Calculated properties

| formula | space group | system | theory | remark | result |
|---|---|---|---|---|---|
| Hf3Zr3PdSb2 | P-62m, No. 189 | - | mBEEF | doubtful: it includes the strain energy of another functional's geometry | E_form -0.69 eV atom⁻¹ |
| Mn3Co2PtCu2 | Fmm2, No. 42 | - | DFT-PBEsol | doubtful | E_form 0.06 eV atom⁻¹ |
| CsKMoBr6 | F-43m, No. 216 | on the lattice of CsKUBr6 | hybrid DFT (HSE06) | - | near-Fermi-level density of states (DOS, window half-width ≈ 0.2 eV) 0.660 states/eV per atom; degree of spin polarisation around E_F 100 %; maximum site-projected spin moment 1.584 Bohr magnetons |
| FeIr3Ga2 | P4/mmm, No. 123 | +2% biaxial strain in the (110) plane, other dimensions held | DFT (r2SCAN) | - | calculated electronic band gap 0.00 eV |
| Zr2MgN | Cmcm | - | DFT (r2SCAN) | - | ρ 5.228 g/cm3; mean distance to the closest neighbouring atom 2.377 angstrom; lattice parameter along the a axis 3.286 angstrom; cell length b 18.55 angstrom; lattice parameter c 4.600 angstrom; mean distance between the magnesium site and the 2 closest atoms 2.766 angstrom |
| Ba3Fe2PbO9 | P-3m1, No. 164 | - | DFT (r2SCAN) | not the ground state | E_form -2.09 eV atom⁻¹ |
| tetragonal rutile VO2 | - | spins up-down-up-down | DFT (LDA) | - | total energy difference ΔE relative to the FM-initialised state 19.36 meV per V atom |
| CrAl2Mo2C5 | R3m, No. 160 | - | DFT (r2SCAN) | - | ρ 6.081 g/cm3; mean distance to the closest neighbouring atom 2.111 angstrom; lattice parameter along the a axis 3.006 angstrom; lattice parameter c 37.47 angstrom; mean distance between the chromium site and the 6 closest atoms 2.084 angstrom |
| Co2Sn3Pb | Fmm2, No. 42 | on the lattice of Rh2Sn3Pb | DFT (r2SCAN) | - | near-Fermi-level density of states (DOS, window half-width ≈ 0.2 eV) 0.629 states/eV per atom; shear modulus (VRH average) 31.51 GPa; polycrystalline Young's modulus (Hill) 81.40 GPa; Hill-averaged Poisson ratio 0.292; longitudinal acoustic velocity (polycrystalline average) 3.400 km s⁻¹; v_t (polycrystal) 1.843 km s⁻¹ |
| SrCuNi2F8 | Cmmm | - | hybrid DFT (HSE06) | - | net spin moment 0.42 μ_B/atom |
| GaVO4 | Cmmm, No. 65 | - | PET-OMat-S (machine-learned potential) | - | lowest q = 0 optical phonon frequency ν_opt (minus sign if imaginary) -303.2 cm^-1 |
| ordered Sc0.25Al0.75N | P-43m, No. 215 | - | r²SCAN0 | - | calculated lowest direct bandgap 5.971 eV |